Formula  Space group  Theory  Remark  net magnetization [μB/atom]
La4Bi3  I-43d, No. 220  r2SCAN+rVV10  -  0.37
Gd2CoSi2  C2/m, No. 12  r2SCAN  -  2.79
In5Bi3  I4/mcm  r2SCAN  -  0.00
stenonite (Sr2Al(CO3)F5)  -  HSE06  -  0.00
MoSb2Se  P21/c  r2SCAN  -  0.00
Pt12Si5  I4/m, No. 87  r2SCAN  -  0.00
La3Ag3Bi4  I-43d  r2SCAN  -  0.00
Ba2TiVS6  P-3m1, No. 164  r2SCAN  the magnetic order is undecided  0.00
NiSeO4 (nickel selenate)  Cmcm, No. 63  r2SCAN  -  0.00
Cs12Ir3MoF28  Immm, No. 71  r2SCAN  the magnetic order is undecided  0.00
NaMo3Te3  P63/m  r2SCAN+rVV10  -  0.00
Ca3PtZn2  Pnma, No. 62  r2SCAN  -  0.00
NaHoTe2  R-3m, No. 166  r2SCAN+rVV10  4f moments left out  0.00
Ti2HgN  P6_3/mmc, No. 194  PBEsol  -  0.00
Lu2TiO5  Cmcm  r2SCAN  -  0.00
HfTa5C6  C2/m, No. 12  r2SCAN  -  0.00